First-principles data

gas-phase ion-pair formation e⁻ + Se(vinyl)2 → Se(vinyl)⁻ + C2H3⁺ + e⁻
functional: ωB97M-V//ωB97X-D3(BJ)
remark: not checked against measurements
thermochemical threshold Eth(0 K): 9.44 eV

low-density a-InGaZnO4 (ρ = 5.24 g/cm³), O atom (neighbours Ga at 1.88 Å (which has 4 O), In at 2.10 Å (6 O), Zn at 2.22 Å (5 O), In at 2.36 Å (5 O); 2.82 Å from the defect) at an O vacancy (charge +2; the missing O was bonded to 1 In, 1 Ga and 2 Zn; nearest metals In at 2.3 Å, Zn at 2.4 Å, Zn at 2.5 Å, Ga at 2.8 Å and Zn at 3.4 Å)
functional: HSE06 on r²SCAN geometries
remark: such values missed their lab check; a learned potential made the glass
electric quadrupole coupling constant C_Q of the O-17 nucleus: 2.73 MHz
η (EFG): 0.75

quartz (SiO2) (P3_221), substitutional carbon impurity at the oxygen site complexed with a substitutional gallium impurity at the silicon site, charge -1, spin 1, about C1 symmetry, nucleus: O with 2 Si at 1.60 to 1.63 Å, 2.79 Å from the atom with the most spin
functional: PBEsol on HSE06 geometries
isotropic ¹⁷O HFCC: -6.40 MHz
anisotropic ¹⁷O hyperfine coupling constant b (A∥ = a + 2b): -2.06 MHz
¹⁷O quadrupole coupling constant: -4.57 MHz
∫(ρ↑ − ρ↓) dV over the atom's Voronoi cell: 0.032 electrons

m-HfO2, substitutional copper impurity at the hafnium site, μ_tot(q = -1) = 2 μB, μ_tot(q = -2) = 1 μB, q = -2 in a metastable atomic configuration
functional: DD-r²SCAN
remark: the spin is unsure; such values missed their lab check
photon energy of vertical emission on electron capture at charge -1, if radiative: 3.39 eV
vertical excitation energy from the defect level to the CBM, initial charge state -2: 5.40 eV

unimolecular decomposition of MnO3Cl(g) to MnO3(g) and Cl(g)
functional: CCSD(T)//ωB97X-D3(BJ)
remark: not checked against measurements; some of this molecule's thresholds have a large triples correction; spin-contaminated
bond dissociation energy (BDE) at 0 K: 3.06 eV

zinc-blende GeSi, substitutional platinum impurity at the germanium site
functional: r²SCAN
unpaired-electron count n_unp at a net charge of +1: 1
unpaired-electron count n_unp at a net charge of 0: 0.0
unpaired-electron count n_unp at a net charge of -1: 1
unpaired-electron count n_unp at a net charge of -2: 0.0
m_loc(Pt), q = +1, PAW-sphere projection: 0.18 μ_B
m_loc(Pt), q = -1, PAW-sphere projection: 0.20 μ_B

fcc Rh, substitutional cobalt atom
functional: RPBE
remark: the same calculation in PBEsol missed its lab check
relaxation volume: -2.2 Å³
formation energy sensitivity to equibiaxial tensile strain in the (111) plane, ∂E_form/∂ε: 48 meV/%
dE_f/dε (uniaxial stress ∥ [100], tensile ε > 0): 13 meV/%

beta-Ni3Sb (Fm-3m), crystal structure from r2SCAN
functional: r²SCAN+SOC + Boltzmann transport with a constant relaxation time
remark: the same calculation in r2SCAN missed its lab check on Hall coefficients for a constant mean free path; the lattice has imaginary phonons at 295 K in one or more functionals
low-field Hall coefficient R0 at T = 295 K: 0.215 ×10⁻¹⁰ m³/C

gas-phase reaction WF6 → WF5 + F
functional: a collision-limit estimate on CCSD(T)//PBE0-D3(BJ) with Lindemann falloff
remark: not checked against measurements
log₁₀ kub (s⁻¹), upper bound at T = 300 °C and p(N2) = 100 Pa: -25.7

gaseous AlH3(NHMe2), name: (dimethylamine)trihydridoaluminium
functional: binary-encounter-Bethe (BEB) theory on Hartree-Fock orbitals with an ωB97M-V threshold
remark: not checked against measurements
total electron ionization cross section at 10 eV: 0.0620 Å²
total electron ionization cross section at 12 eV: 0.932 Å²
total electron ionization cross section at 15 eV: 2.34 Å²
total electron ionization cross section at 20 eV: 5.08 Å²
total electron ionization cross section at 30 eV: 8.97 Å²
total electron ionization cross section at 50 eV: 11.8 Å²

HfZrO4 (Pc), F on O's site next to a vacancy of O, an ordered alloy, in its lowest form at each charge
functional: DD-r²SCAN
remark: not checked against measurements
lowest of the three principal elastic dipole components, charge +1, Fermi level pinned to the VBM (positive = lattice dilation): -5.6 eV
middle principal elastic dipole moment at charge +1, Fermi level at VBM (sign convention: positive expands the crystal): -3.2 eV
largest elastic dipole eigenvalue at charge +1, Fermi energy at the valence-band maximum (positive if the lattice expands): 2.6 eV

aqueous cleavage of the In-O bond of In(OH)2(H2O)-OSn(OH)3 (a cluster model of an oxide of In, Ga, Zn or Sn, such as IGZO or ITO) by oxalic acid, 3 additional explicit waters, etchant concentration 1 mol/L, via initial coordination of the entering group to the metal
functional: r²SCAN-D4/SMD//B3LYP-D4
remark: this method missed its lab check; the change with temperature is unreliable; the metal has fewer neighbors than in many solids, so may react far more easily than its film; the metal may hold too few waters; ωB97M-V's barriers on metals are below measured ones; forms with a further bridge, which can be much lower, were left out
lg(k/s⁻¹) per bond from Eyring theory at 80 °C and c(etchant) = 1 mol/L: 4.3